HSE predicts that Be2Cd2SeTe3 (C2) has a calculated bandgap of 2.43 eV.